Task: estimate the MACE-MPA-0 (machine-learned potential) result for CsNa2Bi (space group #59) (remark: without LO-TO splitting).
Answer: highest zone-center phonon frequency 171 cm-1

Task: estimate the r2SCAN+D3(BJ) result for Mg3Al3Sb3SO2 (space group #8).
Answer: volume 21.9 Å³/atom